At the rev-vdW-DF2 level, the reaction MoOCl4(g) → Mo(s) + 2 Cl2(g) + 1/2 O2(g) (remark: this method missed its lab check, putting depositions too far uphill) shows a ZPE-uncorrected reaction energy (electronic energies only) of 6.66 eV, a free energy of reaction, ΔGr, at 200 °C and a partial pressure of 1 bar for each gas of 5.67 eV, a free energy of reaction, ΔGr, at 300 °C and a partial pressure of 1 bar for each gas of 5.48 eV and a free energy of reaction, ΔGr, at 400 °C and a partial pressure of 1 bar for each gas of 5.29 eV.